When La2SeSCl2 (space group Pmn21) is calculated with LDA (remark: doubtful: it includes the strain energy of another functional's geometry), the formation energy is -2.39 eV per atom.